3C-SiC in F-43m, Er on Si's site, charge -1; r²SCAN + T-matrix (remark: not checked against measurements; the defect's scattering is probably a little low; a weak resonance can come from the cell's size); frequency of resonant phonon scattering 3.3 THz
cubic boron nitride, Ni_{i}, +2 charge state with 2 unpaired e⁻; PBEsol (partly with r²SCAN force constants) + T-matrix (remark: not checked against measurements; the defect's scattering is probably a little low; a weak resonance can come from the cell's size; leaves out scattering by the defect's spin or reorientation; rough, as a distortion around the defect is nearly unstable); frequency of resonant phonon scattering 5.0 THz
cubic diamond (carbon), Cl_{i}, defect charge of -1; HSE06 (partly with r²SCAN force constants) + T-matrix (remark: not checked against measurements; from a small supercell, whose images affect the defect strongly); frequency of resonant phonon scattering 7.8 THz
magnesia (MgO) in Fm-3m, Au_{Mg}, +1 charge state with 2 unpaired e⁻; HSE06 (partly with r²SCAN force constants) + T-matrix (remark: not checked against measurements; the defect's scattering is probably a little low; a weak resonance can come from the cell's size; leaves out scattering by the defect's spin or reorientation); frequency of resonant phonon scattering 3.6 THz
diamond cubic elemental silicon, Se_{Si}, net charge: +1, unpaired electrons: 1; HSE06 (partly with r²SCAN force constants) + T-matrix (remark: not checked against measurements; leaves out scattering by the defect's spin or reorientation; from a small supercell, whose images affect the defect strongly); frequency of resonant phonon scattering 3.0 THz
zincblende gallium(III) arsenide in F-43m, Na_{i}, defect charge of +1; PBEsol (partly with r²SCAN force constants) + T-matrix (remark: not checked against measurements; the defect's scattering is probably a little low; a weak resonance can come from the cell's size); frequency of resonant phonon scattering 3.4 THz
zincblende GeSi, Ni_{Si}, ordered structure, neutral charge state; PBEsol (partly with r²SCAN force constants) + T-matrix (remark: not checked against measurements; rough, as its electronic state depends on the k-points; the real, disordered material conducts heat much less well; the force constants are rough; sensitive to a small gap between the defect's levels); frequency of resonant phonon scattering 1.0 THz
2H-aluminium nitride, Se_{N}, defect charge of +1; r²SCAN + T-matrix (remark: not checked against measurements; the defect's scattering is probably a little low; a weak resonance can come from the cell's size); frequency of resonant phonon scattering 3.8 THz